clean Mo(110) vs. amorphous TiO$_2$ with 4.1 OH/nm², initial uptake of MoCl5 after the inhibitor pyridine (100 Pa; a layer with a one-molecule gap in each cell wherever it stays), at 10 Pa precursor; transition-state theory on rev-vdW-DF2//r2SCAN+rVV10 (no better than guessing on published processes) (remark: this method missed its lab check on sticking probabilities; first steps on ideal surfaces, not a film's selectivity; one patch of a glass that a learned potential made; the limits are for a further step that takes 1 s or no time; this approach missed its lab check on selectivity; uptake on Mo(110) may be too high); lower limit of log10 r$_{uptake}$(Mo(110)) − log10 r$_{uptake}$(TiO$_2$) at 400 °C -0.2; lower limit of log10 r$_{uptake}$(Mo(110)) − log10 r$_{uptake}$(TiO$_2$) at 550 °C -2.9; log10(uptake rate on Mo(110) / uptake rate on TiO$_2$) at 400 °C, upper limit 1.0; log10(uptake rate on Mo(110) / uptake rate on TiO$_2$) at 550 °C, upper limit 1.9
conversion of Al(N(CH$_3$)$_2$)(acac)* to Al(acac)* plus N(CH$_3$)$_2$* on a NiAl(110) slab with a mixed Al/Ni top layer, acac: acetylacetonate; r2SCAN+rVV10//rev-vdW-DF2 (remark: the same calculation in rev-vdW-DF2 missed its lab check); forward activation barrier from the adsorbed reactant 1.25 eV
amorphous ternary oxide containing indium and gallium in a mole ratio of 3 to 1, hydroxyl's H at an O vacancy holding two H (charge +2); HSE06 on r2SCAN geometries (remark: such values missed their lab check, which had only other elements; a learned potential made the glass; some sites include a lasting rearrangement of the glass); ²H C_Q magnitude (mean of 4 sites) 0.242 MHz; smallest absolute ²H quadrupole coupling constant C_Q among 4 sites 0.202 MHz; max. absolute ²H QCC (C_Q, 4 sites) 0.290 MHz; site-to-site variation in the absolute ²H quadrupole coupling constant C_Q (1σ, 4 sites) 0.040 MHz
the reaction AlBrI2* → AlBrI* + I* on Al-terminated Al3Ta(110); r2SCAN+rVV10//rev-vdW-DF2 (remark: this method puts whole depositions too far uphill); ΔE$_r$ (each adsorbed species calculated separately) 0.32 eV